Simulation summary

crystal; symmetry; case; theory; remark; distance from fluorine to the closest atom in its first coordination shell [angstrom]; first-shell F bond distance (max.) [angstrom]
C18Br2F10N2S2; #14; -; HSE06+D3; -; 1.328; 1.336
Hf2Ag2ZnF14; #12; -; DFT-r2SCAN; -; 1.978; 2.139
Na2CuF4; #14; -; DFT-r2SCAN; -; 1.903; 1.938
C28H20F4N6; #11; external pressure of 1.5 GPa; rVV10; doubtful; 1.362; 1.362
AsOF; #4; -; rev-vdW-DF2; -; 1.825; 1.825